Calculated properties

compound	system	method	remark	reactive adsorption energy from the gas (negative if exothermic) [eV]
acetic acid adsorbed on GaN(0001), with H on three in four of the top Ga atoms	coverage 0.95 per nm², reacted: C2H5O2 (with H from the surface, on Ga)	rev-vdW-DF2//r2SCAN+rVV10	not checked against measurements; the slab has an unscreened polarization field; other products may be lower	-1.61